Computed values

Boltzmann equation in r²SCAN predicts that CuAu-ordered CuInS2 (P-4m2) has a max/min LTC anisotropy at 300 K (DFT-r2SCAN + BTE) of 1.17, a lowest directional κ_L at 300 K (r2SCAN, phonon BTE) of 8.54 W m⁻¹ K⁻¹, a mean relative phonon linewidth at 300 K (r2SCAN) of 1.8 % and an orientation-averaged phonon thermal conductivity at 300 K from r²SCAN Boltzmann transport calculations of 9.52 W m⁻¹ K⁻¹. When CuInS2 (chalcopyrite, I-42d) is measured, the thermal conductivity is 0.037 W/(cm K).
Boltzmann equation in r²SCAN predicts that Mn₃Rb₂Te₄ (Ibam) (remark: without scattering by spins) has a max/min LTC anisotropy at 300 K (DFT-r2SCAN + BTE) of 1.74, a lowest directional κ_L at 300 K (r2SCAN, phonon BTE) of 0.51 W m⁻¹ K⁻¹ and an average κ_L (r2SCAN, 300 K) of 0.74 W m⁻¹ K⁻¹.
Boltzmann equation in r²SCAN predicts that ZrMoN2 (Pnma) (remark: without scattering by electrons; metallic, and in good metals electrons carry most of the heat; the lattice part leaves out scattering by electrons, so may be too high) has a max/min LTC anisotropy at 300 K (DFT-r2SCAN + BTE) of 1.55, a lowest directional κ_L at 300 K (r2SCAN, phonon BTE) of 12.53 W m⁻¹ K⁻¹ and an average κ_L (r2SCAN, 300 K) of 14.88 W m⁻¹ K⁻¹.
Boltzmann equation in r²SCAN+rVV10 predicts that Ga₂GeS (I-42d) has a max/min LTC anisotropy at 300 K (DFT-r2SCAN + BTE) of 1.01, a lowest directional κ_L at 300 K (r2SCAN, phonon BTE) of 10.68 W m⁻¹ K⁻¹, a mean relative phonon linewidth at 300 K (dispersion-corrected r2SCAN) of 1.5 % and an orientation-averaged phonon thermal conductivity at 300 K from r²SCAN Boltzmann transport calculations of 10.77 W m⁻¹ K⁻¹.
Boltzmann equation in r²SCAN predicts that Al₂Ca₆O (C2/m) (remark: without scattering by electrons or spins; metallic, and in good metals electrons carry most of the heat; the lattice part leaves out scattering by electrons, so may be too high) has a max/min LTC anisotropy at 300 K (DFT-r2SCAN + BTE) of 1.36, a lowest directional κ_L at 300 K (r2SCAN, phonon BTE) of 1.57 W m⁻¹ K⁻¹ and an average κ_L (r2SCAN, 300 K) of 1.78 W m⁻¹ K⁻¹.
Boltzmann equation in r²SCAN+rVV10 gives chalcopyrite cadmium tin diarsenide (remark: without scattering by electrons) a max/min LTC anisotropy at 300 K (DFT-r2SCAN + BTE) of 1.00, a lowest directional κ_L at 300 K (r2SCAN, phonon BTE) of 7.97 W m⁻¹ K⁻¹, an orientation-averaged phonon thermal conductivity at 300 K from r²SCAN Boltzmann transport calculations of 7.97 W m⁻¹ K⁻¹ and an orientationally averaged lattice contribution to the thermal conductivity for a crystallite size of 20 nm at 300 K (vdW-corrected r2SCAN) of 1.67 W m⁻¹ K⁻¹. In the lab, it shows a thermal conductivity of 4 W/(m K) (298 K).
Boltzmann equation in r²SCAN gives AlZn₂CuTe₄ (I-42m) a max/min LTC anisotropy at 300 K (DFT-r2SCAN + BTE) of 1.01, a lowest directional κ_L at 300 K (r2SCAN, phonon BTE) of 11.22 W m⁻¹ K⁻¹, a mean relative phonon linewidth at 300 K (r2SCAN) of 1.0 % and an orientation-averaged phonon thermal conductivity at 300 K from r²SCAN Boltzmann transport calculations of 11.30 W m⁻¹ K⁻¹.
Boltzmann equation in r²SCAN gives alpha-gallium mononitride a max/min LTC anisotropy at 300 K (DFT-r2SCAN + BTE) of 1.01, a lowest directional κ_L at 300 K (r2SCAN, phonon BTE) of 229.96 W m⁻¹ K⁻¹, a mean relative phonon linewidth at 300 K (r2SCAN) of 0.2 % and an orientation-averaged phonon thermal conductivity at 300 K from r²SCAN Boltzmann transport calculations of 230.54 W m⁻¹ K⁻¹. When it is measured, the thermal conductivity is 2.3 W/(cm K) (wurtzite).